1. trigonal BaLu₂O₃ (barium lutetium oxide) (space group #164): HSEsol+SOC K_0 74 GPa